ordered PdPtGe0.5Si1.5 (space group Pm), on the lattice of Pd2Ni2GeSi3 by r2SCAN+rVV10 → DOS within ~0.2 eV of EF 0.248 states/eV per atom
ordered Sn0.25Si0.75C (space group P-43m), +1% uniaxial strain along [111], other dimensions held by GFN1-xTB (tight binding) → E_strained − E_unstrained 1.409 meV atom⁻¹, stress along the uniaxial loading direction (positive for tension) 3.834 GPa
Ti5Al2C3 MAX phase, +1% biaxial strain in the (0001) plane by DFT-LDA → DOS within ~0.2 eV of EF 0.305 states/eV per atom, E_strained − E_unstrained 3.114 meV atom⁻¹, average in-plane stress (tensile positive) 3.939 GPa
MgO (space group R-3m), +1% biaxial strain in the (0001) plane by GGA-PBEsol (remark: doubtful) → hole effective mass mh* harmonically averaged over directions 1.296 m0
ordered InTe0.5Se0.5 (space group R3m) by PET-OMat-S+D3(BJ) (machine-learned potential) → V/N 32.1 Å³ per atom
titanium orthosilicate (space group Cmmm), -2.25% biaxial strain in the (010) plane by GGA-PBEsol → V/N 8.8 Å³ per atom
gallium monoselenide, free-standing 2D crystal, +2% biaxial strain in its plane by GGA-PBEsol → E_strained − E_unstrained 6.071 meV atom⁻¹, average in-plane stress (tensile positive) 1.676 N/m
NaIn3 (space group Pm-3m) by GGA-PBEsol (remark: doubtful: the k-mesh, or the interpolation on it, may be too coarse) → DOS within ~0.2 eV of EF 0.499 states/eV per atom
cobalt monosilicide (space group P4/mmm) by SCAN → DOS within ~0.2 eV of EF 0.430 states/eV per atom, spin polarization P close to the Fermi level -43.88 %, highest spin magnetic moment among all atomic sites 0.784 Bohr magnetons
FePt2Ni (space group Pmmm), +2.4% uniaxial strain along [001] by MACE-MPA-0 (machine-learned potential) → V/N 13.8 Å³ per atom
Sc2InN3 (space group P-3m1) by GGA-PBE → polycrystalline shear modulus in the Voigt-Reuss-Hill approximation 114.5 GPa, Young's modulus (Voigt–Reuss–Hill average) 285.0 GPa, elastic constant C11 372.9 GPa, elastic constant C12 103.3 GPa, elastic constant C13 89.52 GPa
GeSi2N4 (space group Cc), +1% biaxial strain in the (010) plane, other dimensions held by HSE06@PBE → computed band gap Eg 4.37 eV
Co3Pt2Pd3 (space group P4mm) by EAM (force field) → lowest q = 0 optical phonon frequency ν_opt (minus sign if imaginary) 90.09 1/cm
GeSi5N8 (space group I-4), -1% uniaxial strain along [110] by GFN1-xTB (tight binding) → V/N 10.6 Å³ per atom
HfCu3O4 (space group P2/m), at 1.5 GPa by r²SCAN → unit-cell parameter a 5.453 angstrom, lattice parameter b 3.133 angstrom, lattice constant c 6.044 angstrom, ρ_calc 7.287 g cm⁻³, mean nearest-neighbour distance 1.886 angstrom, average distance from the Hf site to its 6 nearest neighbors 2.066 angstrom
NbRuRhCo (space group Pmmm), +4.5% biaxial strain in the (001) plane by GGA-PBEsol → maximum first-shell bond length around ruthenium 2.769 angstrom, out-of-plane strain normal to (001) -4.185 %
RuFeGa2 (space group P4/mmm), at 6 GPa by PW91 (remark: doubtful) → total magnetic moment per atom 0.26 Bohr magnetons per atom
ordered Si0.5Ge0.5 (space group R-3m), +3% biaxial strain in the (10-10) plane by GFN1-xTB (tight binding) → V/N 24.0 Å³ per atom
CoAg2 (space group Fm-3m) by GGA-PBEsol → mean Fermi speed 1.628 10⁵ m/s, spin polarization P close to the Fermi level -82.58 %, highest spin magnetic moment among all atomic sites 1.708 Bohr magnetons
Au3Se2 (space group P4mm) by GGA-PBEsol → heat of formation 0.21 eV/atom
cubic perovskite barium zirconium oxide, started as Amm2 by GGA-PBEsol → ρ_calc 6.285 g cm⁻³, mean nearest-neighbour distance 2.263 angstrom, unit-cell parameter a 4.181 angstrom, minimum distance from Zr to any other atom 2.090 angstrom; vs lab value: density = 6.26 g/cm³ (cubic, theoretical (X-ray) density), a = 4.193 Å (cubic perovskite)
Chevrel phase Mo6CaS8, +1.6% uniaxial strain along [0001] by GGA-PBEsol → E_strained − E_unstrained 2.450 meV atom⁻¹, stress along the uniaxial loading direction (positive for tension) 2.772 GPa
bismuth(I) iodide (space group Fm-3m) by PET-OMAD-S (machine-learned potential) (remark: doubtful: it includes the strain energy of another functional's geometry) → heat of formation 0.12 eV/atom; vs lab value: BiI (C2/m): formation enthalpy = -13.33 kcal/mol (298 K)
LaYScAlO6 (space group R3), +2.4% biaxial strain in the (10-10) plane by GGA-PBE → computed minimum direct energy gap 4.471 eV